Calculations on InZrF5 (space group P4mm) with GGA-PBE yield a net magnetization of 0.0 μB/atom. With r²SCAN, we obtain for U4C2N (space group R-3m) (remark: the magnetic order is undecided) a net magnetization of 0.0 μB/atom. With r²SCAN, we obtain for Tl3Bi2Mn2Br13 (space group P1) a net magnetization of 0.0 μB/atom. With r²SCAN, we obtain for Mn6BeB2H (space group Fmmm) a net magnetization of 0.0 μB/atom. With r²SCAN, we obtain for NbBe3 (space group R-3m) a net magnetization of 0.0 μB/atom. Calculations on Nb2Re2Fe3 (space group P6/mmm) with r²SCAN yield a net magnetization of 0.0 μB/atom. Calculations on Co3Se4O10Cl2 (space group C2/m) with r2SCAN+U yield a net magnetization of 0.2 μB/atom. Calculations on TaFeGe (space group Amm2) with r²SCAN yield a net magnetization of 0.0 μB/atom. Calculations on NaBe2(BO3)F2 (space group C2) with HSE yield a net magnetization of 0.0 μB/atom. With r2SCANh, we obtain for Li6O2(O2) (space group P-3m1) a net magnetization of 0.0 μB/atom. With HSE, we obtain for RbSbF6 (space group Fm-3m) a net magnetization of 0.0 μB/atom. Calculations on KNi3P2 (space group P6_3/mmc) with r²SCAN yield a net magnetization of 0.0 μB/atom. Calculations on LuNi4GeB (space group F-43m) with r²SCAN yield a net magnetization of 0.0 μB/atom. With GGA-PBE, we obtain for GdYSc2O6 (space group Pmc2_1) a net magnetization of 0.0 μB/atom. With r2SCAN+rVV10, we obtain for NaLi2Sb (space group Fm-3m) a net magnetization of 0.0 μB/atom. With r2SCANh, we obtain for chalcopyrite CdSnP2 (space group I-42d) a net magnetization of 0.0 μB/atom. Calculations on CaCo2Ga3 (space group Cmcm) with r²SCAN yield a net magnetization of 0.0 μB/atom. Calculations on antiperovskite Fe3CuN with GGA-PBE yield a net magnetization of 1.4 μB/atom. Calculations on Ca2Zn2TiN4 (space group R-3m) with r²SCAN yield a net magnetization of 0.0 μB/atom. Calculations on NaLu2TaO6 (space group P2_1) with r2SCAN+rVV10 yield a net magnetization of 0.0 μB/atom. With r²SCAN, we obtain for CoPtO2 delafossite a net magnetization of 0.0 μB/atom. Calculations on Lu2CI (space group P6_3/mmc) with r²SCAN yield a net magnetization of 0.0 μB/atom. Calculations on Fe3Si4As3 (space group R-3m) with r²SCAN yield a net magnetization of 0.0 μB/atom. Calculations on MnCo2Ga2 (space group P-3m1) with GGA-PBE yield a net magnetization of 0.0 μB/atom. With r²SCAN, we obtain for Y8Th3Co6Cd2 (space group Cm) a net magnetization of 0.0 μB/atom. With r²SCAN, we obtain for Mn4Fe5Co6Si5 (space group I-4) a net magnetization of 1.1 μB/atom. Calculations on KAu3Po2 (space group P-3m1) with r2SCAN+rVV10 yield a net magnetization of 0.0 μB/atom. Calculations on YHfTaO6 (space group P312) with GGA-PBE yield a net magnetization of 0.0 μB/atom. Calculations on Cs2SrCaBi2 (space group P-4m2) with GGA-PBE yield a net magnetization of 0.0 μB/atom. Calculations on AgMo2O6 (space group Pmmn) with r²SCAN yield a net magnetization of 0.0 μB/atom. With r²SCAN, we obtain for Mn2FeGe (space group F-43m) a net magnetization of 0.0 μB/atom. With r²SCAN, we obtain for Na3NbO4 (space group P6_3mc) a net magnetization of 0.0 μB/atom.